First-principles data

Si, Br migration by the interstitial mechanism, diamond-cubic, charge +1; CCSD(T) embedded in RPA+ (remark: The program warned of excitonic_instability at the lowest form or on the highest hop, so an electronic state may not be the lowest; At the highest saddle the closed shell isn't the lowest electronic state; If the spin changes on the way, to 2 unpaired electrons, the barrier in r2SCAN in the smaller cell could be as low as 1.60 eV; HSE06's gap at that k-point is only 0.20 eV in one structure, and the RPA is unsure at small gaps; The program warned of excitonic_instability; not checked against measurements); migration barrier (in all three dimensions): 2.02 eV
tetragonal strontium titanium oxide in I4/mcm, no. 140, Mn_i diffusion, +2 charge state, unpaired electrons: 3; hybrid DFT (HSE06) (remark: If the spin changes on the way, to 5 unpaired electrons, the barrier in r2SCAN in the smaller cell could be as low as 1.53 eV); migration barrier (in all three dimensions): 2.09 eV
AgH3C5O3S in P-1, no. 2, migration of the Ag vacancy, ion charge: 1, path: the easiest; r²SCAN on a learned potential's paths; migration barrier: 0.59 eV
fluorite-type calcium fluoride in Fm-3m, no. 225, Ni_i diffusion, neutral; hybrid DFT (HSE06); migration barrier (in all three dimensions): 0.66 eV